MgSc₂GeO₆ (P3̄m1), (0001) biaxial strain, ε = +1.6% by GAM => energy relative to the unstrained cell 4.310 meV/atom, mean in-plane stress, positive in tension 3.447 GPa
MgCuGaSe₃ (Cm) by r²SCAN => lowest optical phonon at the zone centre (negative if imaginary) 57.66 cm⁻¹, mean lattice thermal conductivity at 300 K 5.818 W/(m K), mean lattice thermal conductivity at 300 K with a single isotope of each element 5.907 W/(m K)